PBEsol on r2SCAN+rVV10 geometries predicts that a T-phase (P42/nmc) HfO₂ (101) film with 5 layers of metal ions and vacuum on both sides (indexed in a 3.6 × 3.6 × 5.2 Å basis, double-sided H₂O adsorption, 4 per side per 45 Å² cell) (remark: not checked against measurements; it may have no barrier to the lower form; some molecules are loosely bound and turn easily; sensitive to the arrangement of H; only metastable) has a magnitude of the vacuum potential step across the slab of 0.21 eV.

r2SCAN on r2SCAN+rVV10 geometries predicts that an N atom (in C6H18HfN3; bonded to 2 C and Hf; one of 2 alike) of the adsorbed product of the step Hf(NMe2)4 → Hf(NMe2)3* + NMe2* on uncovered (111) face of aluminum (0.91 nm⁻² coverage) (remark: the product may have lower forms; the hole is probably overscreened in this small cell) has a N Bader charge (core-hole state, incl. hole charge) of -1.20 e and a ΔN_Bader of the adsorbate (core-hole state minus ground state, overestimates charge transfer) of 0.70.

rev-vdW-DF2 predicts that CH₂CHCH₂O(a) → CH₂CHCH₂(a) + O(a) on the Cu(111) facet has a TS C···O distance (bond cleavage) of 2.19 angstrom, an imaginary frequency of the transition state (magnitude, rigid slab) of 179 cm-1, a Q_ads^TS (Bader, net) of -0.87 e and a ZPE(TS) − ZPE(reactant state) of -0.08 eV.

rev-vdW-DF2 with HSE06 band edges predicts that antimony incorporated on the strontium sublattice (SbSr) in cubic strontium titanium trioxide (Pm-3m, No. 221) (μ_i = μ_i(pure element) for every species) (remark: not checked against measurements) has a defect formation energy at mid-gap of 4.39 eV and a lowest-formation-energy charge state at midgap of 1 e.

DFT-HSE06 gives monoclinic HfO₂, space group P21/c, doped with neodymium (6.25% of cation sites) and containing 1.56% compensating oxygen vacancies (fully relaxed, single Hf₃₀Nd₂O₆₃ SQS) an orientationally averaged static dielectric constant, clamped cell of 17.4, a smallest eigenvalue of the static ε_r tensor at zero strain change of 14.9, a middle eigenvalue of the static dielectric tensor at fixed strain of 18.0 and a highest principal component of the static clamped-strain permittivity of 19.4.

RPBE predicts that the aluminum vacancy defect on the (100) surface (Al termination) of C2/m-structured Al₈Mo₃ (ideally cut slab, termination of lowest surface energy, bulk cell with β = 101°) (remark: the same calculation in r2SCAN missed its lab check on pure metals' adatoms) has a migration energy E_m for motion along [0-10] of 0.76 eV, a total activation energy of diffusion (E_form + E_mig) in the [0-10] direction, stoichiometric crystal at 300 °C of 1.38 eV, an energy barrier to migration at right angles to [0-10] of 1.71 eV and an E_a of diffusion ⊥ [0-10], formation energy included, stoichiometric crystal at 300 °C of 2.33 eV.

rev-vdW-DF2 gives the splitting of surface-bound PF into adsorbed fluorine and phosphorus atoms on Si-terminated Mo₃Si(110) a TS F···P distance (bond cleavage) of 2.10 angstrom, an imaginary frequency of the transition state (magnitude, rigid slab) of 96 cm-1, a Q_ads^TS (Bader, net) of -1.04 e and a ZPE(TS) − ZPE(reactant state) of -0.01 eV.

DFT-r2SCAN gives an O atom (bonded to 4 In; to 3 In without the defect; 2.84 Å from the defect) at interstitial H (charge -1; as H on metal; nearest metals In at 1.8 Å, In at 2.0 Å, Ga at 2.4 Å, In at 2.9 Å and In at 3.5 Å) in amorphous In-Ga oxide (In:Ga = 3:1) (remark: not checked against measurements; a learned potential made the glass; usually not the lowest form at this charge; includes a lasting rearrangement of the glass; without the cell's charged background, about 0.2 eV higher per unit of positive charge; with the core hole its sign may differ) an initial-state contribution to the O 1s binding energy shift from the average over O atoms in the defect-free film of 0.17 eV and an O 1s BE shift (initial state only, same atom, defective minus pristine) of 0.29 eV.

r2SCAN-D4//ωB97X-D3(BJ) gives ion-pair dissociation of gaseous PtS into Pt⁺ and S⁻ by electron impact (remark: not checked against measurements; includes a large, rough spin-orbit shift) a 0 K thermochemical threshold energy of 11.56 eV.

RPBE ΔSCF on r2SCAN+rVV10 geometries gives an O atom (bonded to C; one of 2 alike) of intact adsorbed CoCp(CO)2 on clean NiAl(110) surface (1.08 nm⁻² coverage) (remark: its lab check passed, but had no case like this) an O 1s core-level binding energy relative to E_F (calibrated against one experimental peak) of 531.26 eV.

HISS predicts that Ge on Si's site next to a vacancy of N in beta-Si3N4 (P63/m) (on the N site with 3 Si neighbours at a mean 1.73 Å, net spin 0 μB at charge +1 and 1 μB at charge 0, in a metastable form at charge +1) (remark: such values missed their lab check) has an E_em^vert (e⁻ capture, initial q = +1) of 2.03 eV, a vertical photoionisation energy for electron release from charge state 0 of 4.54 eV, a vertical emission energy for radiative hole capture at charge state 0 of 2.08 eV and a vertical hole photoionization energy of the defect in charge state +1 of 4.59 eV.

r2SCAN on r2SCAN+rVV10 geometries predicts that a surface N atom (bonded to 2 H and Si, and to Hf of the adsorbate; 0.1 Å below the adsorbate-free surface's top heavy atom) beside the adsorbed product of the step N-H* + Hf(NEtMe)4 → N-Hf(NEtMe)3* + HNEtMe on Si(100)(2×1) with 0.5 ML NH₂ and 0.5 ML H paired on each dimer, with NH₂ confined to one side of the row (0.85 nm⁻² coverage) (remark: the product may have lower forms) has a ground-state q_Bader(N) of -1.60 e and a N Bader charge (core-hole state, incl. hole charge) of -1.43 e.